First-principles data

When barium magnesium zinc antimonide (Ba₃Mg₄Zn₂Sb₆) (P31m) is calculated with r2SCAN, the density is 4.835 g/cm³, the mean distance to the nearest neighbour is 2.958 Å, the lattice constant a is 8.168 Å, the lattice constant c is 8.147 Å, the mean distance from Zn to its 4 nearest neighbours is 2.823 Å and the mean distance from Mg to its 4 nearest neighbours is 2.866 Å. We ran PBEsol on ordered ZnS₀.₅Te₀.₅ (I4̄2d) and found that its density is 5.193 g/cm³, its mean distance to the nearest neighbour is 2.411 Å, its lattice constant a is 5.715 Å, its lattice constant c is 11.37 Å and its mean distance from S to its 4 nearest neighbours is 2.343 Å. We ran r2SCAN on SnGe2Si4C3 (Cm) and found that its density is 4.670 g/cm³, its mean distance to the nearest neighbour is 2.045 Å, its lattice constant a is 19.63 Å, its lattice constant b is 3.202 Å, its lattice constant c is 4.792 Å and its β of the conventional cell is 103.3 °. When intermetallic VZn₅Pt₃ (Imm2) is calculated with r2SCAN, the density is 12.50 g/cm³, the mean distance to the nearest neighbour is 2.680 Å, the lattice constant a is 3.749 Å, the lattice constant b is 8.413 Å, the lattice constant c is 8.112 Å and the mean distance from Zn to its 12 nearest neighbours is 2.721 Å. When Sr2SnPbH12 (R-3) is calculated with r2SCAN, the density is 4.566 g/cm³, the mean distance to the nearest neighbour is 1.980 Å, the lattice constant a is 6.943 Å, the lattice constant c is 13.41 Å, the mean distance from Pb to its 6 nearest neighbours is 1.938 Å and the mean distance from Sn to its 6 nearest neighbours is 1.859 Å. We ran HSE06+D3 on AgS₂TaO₇ (Cmcm) and found that its density is 4.932 g/cm³, its mean distance to the nearest neighbour is 1.678 Å, its lattice constant a is 11.06 Å, its lattice constant b is 7.929 Å, its lattice constant c is 7.140 Å and its mean distance from S to its 3 nearest neighbours is 1.533 Å. We ran PBEsol on Ti5Si2N3 (Immm) and found that its density is 4.731 g/cm³, its mean distance to the nearest neighbour is 2.116 Å, its lattice constant a is 2.933 Å, its lattice constant b is 4.500 Å, its lattice constant c is 17.95 Å and its mean distance from Si to its 6 nearest neighbours is 2.710 Å. We ran r2SCAN on HfAl2Ga (F222) and found that its density is 7.480 g/cm³, its mean distance to the nearest neighbour is 2.754 Å, its mean distance from Ga to its 12 nearest neighbours is 2.882 Å and its mean distance from Al to its 12 nearest neighbours is 2.882 Å. We ran PBEsol on Fe6Co6NiPd (Amm2) and found that its density is 9.031 g/cm³, its mean distance to the nearest neighbour is 2.401 Å, its lattice constant a is 3.896 Å, its lattice constant b is 3.896 Å, its lattice constant c is 20.68 Å and its mean distance from Pd to its 14 nearest neighbours is 2.676 Å. When palladium platinum boride (Pd₂PtB₂) (C2) is calculated with r2SCAN, the density is 11.74 g/cm³, the mean distance to the nearest neighbour is 2.142 Å, the lattice constant a is 9.081 Å, the lattice constant b is 5.744 Å, the lattice constant c is 5.402 Å and the β of the conventional cell is 120.4 °. We ran PBEsol on Cu₄La₄S₇O (R3m) and found that its density is 4.193 g/cm³, its mean distance to the nearest neighbour is 2.204 Å, its lattice constant a is 8.567 Å, its lattice constant c is 19.63 Å, its mean distance from O to its nearest neighbour is 1.886 Å and its mean distance from S to its nearest neighbour is 2.123 Å. When cesium rubidium gold antimonide (Cs₃Rb₂AuSb₂) (R3̄m) is calculated with HSE06, the density is 4.766 g/cm³, the mean distance to the nearest neighbour is 3.390 Å, the lattice constant a is 6.386 Å, the lattice constant c is 29.89 Å and the mean distance from Sb to its nearest neighbour is 2.670 Å. We ran r2SCAN on Ag6InAu (Pmm2) and found that its density is 11.18 g/cm³, its mean distance to the nearest neighbour is 2.902 Å, its mean distance from In to its 12 nearest neighbours is 2.938 Å and its mean distance from Au to its 12 nearest neighbours is 2.925 Å. When manganese hafnium zirconium sulfide (Mn₂Hf₂ZrS₈) (C2) is calculated with HSE06, the density is 4.785 g/cm³, the mean distance to the nearest neighbour is 2.496 Å, the lattice constant a is 12.12 Å, the lattice constant b is 7.315 Å, the lattice constant c is 6.415 Å and the β of the conventional cell is 96.45 °. We ran r2SCAN on Mg4Sc6HfZr (I4/mmm) and found that its density is 3.742 g/cm³, its mean distance to the nearest neighbour is 3.174 Å, its lattice constant a is 4.612 Å, its lattice constant c is 26.57 Å, its mean distance from Hf to its 12 nearest neighbours is 3.196 Å and its mean distance from Zr to its 12 nearest neighbours is 3.196 Å. When Ga₃Cu₂NiZrSc₂ (Amm2) is calculated with r2SCAN, the density is 6.696 g/cm³, the mean distance to the nearest neighbour is 2.590 Å, the lattice constant a is 3.451 Å, the lattice constant b is 12.03 Å, the lattice constant c is 6.883 Å and the mean distance from Ga to its 12 nearest neighbours is 2.844 Å. When Cu₄P₄As₃N₅ (P1) is calculated with r2SCAN, the density is 5.107 g/cm³, the mean distance to the nearest neighbour is 1.857 Å, the lattice constant a is 5.248 Å, the lattice constant b is 5.796 Å, the lattice constant c is 7.337 Å and the mean distance from N to its 2 nearest neighbours is 1.653 Å. When MoLa₂STe₄ (Pm) is calculated with rev-vdW-DF2, the density is 6.590 g/cm³, the mean distance to the nearest neighbour is 2.895 Å and the mean distance from Mo to its 5 nearest neighbours is 2.860 Å. We ran r2SCAN on Co₃MoSiGe₃ (P1) and found that its density is 8.385 g/cm³, its mean distance to the nearest neighbour is 2.352 Å, its lattice constant a is 4.668 Å, its lattice constant b is 4.687 Å, its lattice constant c is 4.696 Å and its mean distance from Si to its 13 nearest neighbours is 2.680 Å. When La2YScO6 (P21/c) is calculated with PBEsol, the density is 6.015 g/cm³, the mean distance to the nearest neighbour is 2.172 Å, the lattice constant a is 5.737 Å, the lattice constant b is 5.920 Å, the lattice constant c is 10.02 Å and the β of the conventional cell is 124.6 °.